Relaxed structures from a DFT study of these cases:
- H2O adsorbed on a full inhibitor layer of bis(dimethylamino)dimethylsilane (bound by SiMe2(NMe2)2 + H* → SiC4H12N* + C2H7N; 2.0 per nm²) on amorphous MoO3 with 4.1 OH per nm² (a model of molybdenum's native oxide)
- the reaction C4H12NSi* + H2O → C4H13NOSi + H* at a full inhibitor layer of bis(dimethylamino)dimethylsilane (bound by SiMe2(NMe2)2 + H* → SiC4H12N* + C2H7N; 2.0 per nm²) on amorphous MoO3 with 4.1 OH per nm² (a model of molybdenum's native oxide)
- the reaction C4H12NOSi* + H2O → C4H13NOSi + OH* at a full inhibitor layer of bis(dimethylamino)dimethylsilane (bound by SiMe2(NMe2)2 + H* → SiC4H12N* + C2H7N; 2.0 per nm²) on amorphous MoO3 with 4.1 OH per nm² (a model of molybdenum's native oxide)

They can include metastable forms and reference structures, such as a clean host or a free molecule. Learned potentials proposed many of the starting structures, and made any amorphous part.

A slab (C8H28Mo24N2O75Si2), relaxed in r2SCAN+rVV10 with the first 43 atoms held:
139
Lattice="13 0 0 -6.5 11.2583 0 0 0 32.5" pbc="T T F"
O -2.151 4.494 6
O -0.95 9.185 7.229
O 8.567 1.091 7.396
Mo -2.117 4.834 7.626
O -1.539 6.527 7.747
O 6.435 5.624 7.984
O 9.152 5.327 8.115
O -0.499 4.087 8.322
O 10.257 3.019 8.43
O 5.813 8.746 8.506
O 2.169 2.164 8.592
O 3.189 4.625 8.637
Mo -1.074 8.255 8.609
O 0.763 7.199 8.722
Mo 8.963 1.84 8.828
O 2.924 8.847 8.979
O 7.749 3.328 9.081
Mo 7.602 5.463 9.164
O -2.623 8.65 9.317
O 4.824 2.537 9.488
Mo 2.947 3.269 9.6
O 0.022 9.267 9.84
O 9.829 0.616 9.915
O -0.38 1.605 9.937
O 7.693 7.056 9.885
Mo 1.635 8.255 9.87
Mo -0.291 3.282 9.985
O -5.095 9.765 10.029
O 7.378 1.193 10.089
Mo 6.277 8.704 10.109
O -2.503 11.09 10.23
Mo 6.331 2.698 10.397
O 1.331 3.843 10.587
O 6.424 4.612 10.554
O -1.199 6.78 10.633
O 5.244 7.024 10.683
O 5.21 9.742 10.908
Mo -3.538 9.984 10.949
O 9.081 5.018 10.977
O -1.529 3.874 11.064
O 2.178 7.141 11.236
O 3.85 4.557 11.278
O 2.118 9.838 11.312
O 3.026 2.058 11.47
Mo 9.032 0.252 11.621
O 9.071 2.444 11.702
Mo 4.899 5.765 11.89
O -2.728 8.577 11.958
O 5.974 2.439 12.057
Mo 9.655 4.039 12.288
Mo -1.517 7.228 12.257
O 7.177 8.276 12.369
O -4.083 10.9 12.356
O 10.323 0.196 12.676
O 7.533 0.5 12.834
O 0.16 7.723 12.763
O -2.149 5.745 12.938
Mo 2.734 1.693 13.148
O 0.855 2.069 13.09
O 6.092 5.094 13.079
O 3.917 6.694 13.078
Mo 1.961 7.107 13.211
O 11.06 3.108 13.519
O 4.573 0.723 13.602
O 8.554 4.396 13.586
O 3.349 3.059 13.913
O 1.518 5.642 13.909
Mo 6.289 1.158 13.974
Mo 7.128 8.374 14.101
Mo -0.541 2.338 14.308
O -1.864 8.051 14.368
O 2.21 8.287 14.434
O 6.6 2.836 14.637
O 5.75 9.367 14.624
O 7.008 6.738 14.788
O -4.376 9.025 14.782
O 2.168 0.723 14.928
Mo 6.736 4.731 14.898
H -2.235 10.754 14.933
H 2.887 9.568 14.993
O 11.957 0.833 15.053
O 6.592 0.213 15.329
O 3.378 10.355 15.38
O -0.017 3.341 15.559
O 5.299 4.897 15.729
O -2.449 10.381 15.811
Mo -2.55 8.296 15.929
O 7.977 4.758 16.212
O -3.458 6.834 16.256
Mo 4.962 10.338 16.28
Mo -4.329 11.012 16.434
H 2.17 6.103 16.516
O -6.056 10.558 16.634
H 5.095 2.279 16.725
H 2.471 7.776 17.01
O -1.142 8.154 17.028
H 1.346 9.816 17.049
O 4.823 8.945 17.193
H 11.328 1.285 17.395
C 2.242 6.779 17.377
O -3.762 9.27 17.367
H 3.539 3.879 17.52
O 11.104 0.365 17.589
H 6.59 1.943 17.611
O 2.463 0.86 17.658
C 5.514 2.101 17.724
H 0.515 4.778 17.689
H -4.41 8.685 17.823
Mo 8.628 5.687 17.854
H 3.086 6.449 17.992
H 5.061 1.174 18.1
N 1.01 6.778 18.148
C 0.95 9.714 18.061
H 0.283 10.564 18.225
Si 0.011 8.138 18.296
O -2.796 5.501 18.445
O 7.968 7.176 18.389
C 3.85 3.656 18.548
N 5.239 3.238 18.578
C 0.6 5.443 18.556
H 1.781 9.786 18.766
H 3.184 2.876 18.932
O 7.702 4.45 18.851
H 3.713 4.555 19.145
H -0.366 5.467 19.056
H 1.336 5.01 19.245
Si 6.398 3.815 19.689
C -1.037 8.106 19.821
H -1.7 8.976 19.824
H -1.664 7.214 19.863
H 7.551 1.662 20.057
H 5.38 6.034 20.07
C 7.145 2.448 20.699
C 5.707 5.205 20.702
H -0.421 8.143 20.722
H 6.396 1.991 21.349
H 7.962 2.816 21.324
H 4.862 4.888 21.317
H 6.482 5.589 21.369
